compound; symmetry; method; remark; formation energy [eV per atom]
Mg3PdGa2Al3; #189; HSE06 hybrid DFT; -; -0.4
CsTlIn2Cl4; #10; BLYP; -; -1.3
MgFePt2; #123; SevenNet-l3i5 (machine-learned potential); doubtful: it relaxed to a cell whose proportions differ from the given one's by over 8%; -0.4
Na2B2ZrO6; #166; HSE06 hybrid DFT; -; -2.7
LaZrCo2Ge2; #164; r2SCAN meta-GGA; -; -0.6
Pb3ZnSeTe3; #6; WC; doubtful: it includes the strain energy of another functional's geometry; -0.3
rhombohedral perovskite LaCuO3; -; GGA-PBEsol; -; -2.1
Na3VS2Se2; #42; HSE06 hybrid DFT; -; -1.1
Cs2SrSn2SeS3; #8; HSE06 hybrid DFT; -; -1.2
Sr2ZnGa3Al4; #115; r²SCAN+SOC; -; -0.4
Pb6HgSe7; #139; r²SCAN+rVV10; -; -0.6
Ca2Pd2Li; #71; GGA-PBEsol; -; -0.6
TiNiAs; P63/mmc; MS-PBEl; doubtful: it relaxed to a cell whose proportions differ from the given one's by over 8%; -0.7
Ga5AlSb6; #156; DFT-LDA; -; -0.1
Pb2HfTiSe6; #2; r2SCAN meta-GGA; -; -1.0
Rb5AuO2Te; #123; PBEsol+D3; -; -1.0
SnSiO4; P1; PBEsol+D3(BJ); doubtful: it includes the strain energy of another functional's geometry; -2.1
ScBi3Se4Cl4; #8; DFT-LDA; doubtful: it includes the strain energy of another functional's geometry; -1.1
TiMoC; #8; HSE06 hybrid DFT; doubtful: it includes the strain energy of another functional's geometry; -0.6
NaAgMgSnS4; I-4; MACE-MPA-0 (machine-learned potential); -; -0.8
GaAlO3; #31; r2SCAN meta-GGA; -; -2.6
B4P2AsSb; #156; HSE06 hybrid DFT; -; -0.1
Ta6PtAg; #200; PET-OMAD-S (machine-learned potential); -; -0.1
NbMoIr2Al4; P-4m2; HSE06 hybrid DFT; -; -0.5
TaPt2; #139; RPA@r²SCAN; -; -0.8
HfWGa4; #216; PET-OMat-S (machine-learned potential); -; 0.1
Pt2S2SeTe; P3m1; DFT-LDA; doubtful: it relaxed to a cell whose proportions differ from the given one's by over 8%; -0.4
Mo2Cr3Fe; #166; HSE06 hybrid DFT; -; 0.9
CdHg2S3; #156; GGA-PBEsol; -; -0.3
Ba3SrTaNbO9; #156; r²SCAN+D3(BJ)-ATM; -; -3.3
Ta2TiNi; P4mm; r2SCAN meta-GGA; -; -0.1
TiVGaAl; #47; HSE06 hybrid DFT; -; -0.4